We ran MACE-MPA-0 (machine-learned potential) on YMo4Cu3O12 (Im-3, No. 204) and found that its volume per atom is 11 Å3/atom.